Simulation summary

Compound  Space group  Theory  net spin moment [μ_B/atom]
Ni2Zr(CN2)N2  R-3m  r2SCAN+rVV10  0.00